hydroxylated m-ZrO2(-111) slab with 4.5 bridge-bonded OH per nm² of surface, surface Zr atom (bonded to 6 O, and to N of the adsorbate; 1.5 Å below the adsorbate-free surface's top heavy atom; one of 2 alike) beside the adsorbed product of the step O-H* + Hf(NEtMe)4 → O-Hf(NEtMe)3* + HNEtMe, surface coverage 0.75 nm⁻²; HSE06 ΔSCF on r2SCAN+rVV10 geometries (remark: its lab check passed, but had no case like this; its calibration, in a metal, may not carry over; the product may have lower forms; less sure for a transition metal in a compound); BE(Zr 3d5/2) relative to E_vac of the surface prior to adsorption (single-line experimental calibration): 186.12 eV